Simulation summary

r²SCAN+rVV10//rev-vdW-DF2 run on CH3OH on Ru(0001) with 2.0 preadsorbed CH2CHCHCH2 per nm², simulation cell of 1.02 nm² in the surface plane (remark: the same calculation in rev-vdW-DF2 missed its lab check on clean surfaces; it binds differently on the clean surface) finished: ΔE_ads relative to the clean surface (positive = weaker adsorption) = 0.22 eV